{"formula": "monoclinic CoCr2Se4", "sg": "C2/m", "xc": "MACE-MPA-0 (machine-learned potential)", "mean atomic volume [A^3/atom]": 18.5}
{"formula": "cubic V3Te", "sg": "Pm-3n", "case": "substitutional chromium impurity at the vanadium site (Cr(V)), 1 in 24", "xc": "r2SCAN meta-GGA", "a-axis lattice constant [Å]": 4.876, "average nearest-neighbor distance at the 14-coordinate dopant site [Å]": 2.829, "change in average atomic volume [%]": -0.406}
{"formula": "tetragonal YRh3P", "sg": "I4mm", "xc": "PET-OMAD-S (machine-learned potential)", "Hill shear modulus [GPa]": 59.87, "aggregate Young's modulus Y (VRH) [GPa]": 161.3, "C11 [GPa]": 228.6, "C12 [GPa]": 133.6, "C13 [GPa]": 149.8, "C33 [GPa]": 265.1}
{"formula": "orthorhombic Pd4Cu5", "sg": "Immm", "xc": "r2SCAN meta-GGA", "a-axis lattice constant [Å]": 2.733, "lattice parameter b [Å]": 8.101, "c [Å]": 10.65, "ρ [g/cm^3]": 10.47, "mean nearest-neighbor separation [Å]": 2.540, "shortest interatomic distance [Å]": 2.441}
{"formula": "trigonal Mo2PtC", "sg": "P-3m1", "xc": "r2SCAN+SOC", "DOS near EF (about ±0.4 eV) [states/eV per atom]": 0.670}
{"formula": "cubic ZrAuCu4", "sg": "F-43m", "case": "neutral gold antisite on the copper site (Au(Cu)), 24-atom cell", "xc": "HSE06 hybrid DFT", "DOS near EF (about ±0.4 eV) [states/eV per atom]": 0.355}
{"formula": "HfZrMoRh", "sg": "P4mm", "case": "neutral Mo vacancy, 32-atom cell, from the pure elements", "xc": "r2SCAN+SOC", "remark": "doubtful: it includes the strain energy of another functional's geometry", "formation energy [eV]": 1.99}
{"formula": "monoclinic Ba2Al", "sg": "C2/m", "case": "(010) slab, 4.5 Å film", "xc": "vdW-DF2", "remark": "doubtful: it includes the strain energy of another functional's geometry", "surface energy [J/m^2]": 0.37}